Crystal; Symmetry; Case; Method; Remark; Surface energy γ [J m⁻²]
Pt2SnO6; Pm; (10-1) facet; r²SCAN; may be polar; 0.77
CuC2H6SeCl; P21/c; (101) surface; r²SCAN+rVV10; -; 0.26
InSi2P; P21; (210) surface; r²SCAN+rVV10; may be polar; 1.08
Sr3Hg2H4; I4/mmm; (105) facet; r²SCAN; -; 0.47
RePt2; P-3m1; (01-11) facet; DFT-LDA; -; 2.29
K4PtHf4O12; P-3m1; (20-23) surface; r²SCAN; -; 1.17
LiAgInAlSe4; I-4; (102) facet; r²SCAN+rVV10; -; 0.60
LiPd3H4; Pbam; (010) facet; r²SCAN; perhaps lowered by a distortion; 0.81
InAl4N5; P21; (10-3) facet; r²SCAN+rVV10; -; 2.36
Ge13Se3; Cmcm; (010) facet; r²SCAN; -; 0.27
tricobalt phosphide; Cmcm; (151) facet; r²SCAN; -; 1.95
Hf8O15; Imm2; (011) facet; r²SCAN; -; 1.23
Si(SeO3)2; Pa-3; (100) surface; r²SCAN+rVV10; -; 0.99
ReRuOsB6; P-3m1; (01-12) facet; r²SCAN; -; 2.98
YW4C4; I4/m; (130) facet; r²SCAN; -; 2.14
Bi14O20(SO4); Cm; (22-1) surface; r²SCAN; -; 0.26
Ba6Mg23Si; Fm-3m; (311) facet; r²SCAN; perhaps lowered by a distortion; 0.63
Mg2TiB6; Pbam; (101) facet; r²SCAN; -; 2.35
Mo2Si; I4/mcm; (321) surface; r²SCAN; -; 2.68
BeGaAsTe; P3m1; (01-11) facet; r²SCAN+rVV10; may be polar; 0.81
Cs3Au7; Cmmm; (100) facet; r²SCAN+rVV10; -; 0.56
In4GaN5; P21; (100) surface; r²SCAN+rVV10; -; 1.74
AgGaSi2P4; Pc; (210) facet; r²SCAN+rVV10; -; 0.94
černýite (copper cadmium tin sulfide); -; (001) facet; r²SCAN+rVV10; -; 0.48
RbCu3O2; P-3m1; (0001) surface; r²SCAN; -; 0.29
Ga4SbSi3P3N12; P-43n; (110) facet; r²SCAN; may be polar; 2.18
KZnAs; P-6m2; (11-21) facet; r²SCAN+rVV10; -; 0.63
benitoite-type barium zirconium silicate; -; (10-10) facet; r²SCAN; may be polar; 1.62
Zn2CoMn9N12; P-3m1; (20-21) facet; r²SCAN; -; 1.43
ScHf3B8; P6/mmm; (11-21) facet; r²SCAN; -; 3.22
PtGa; P6/mmm; (11-21) surface; r²SCAN; -; 1.28
MgCdI4; I-4; (100) facet; r²SCAN+rVV10; -; 0.27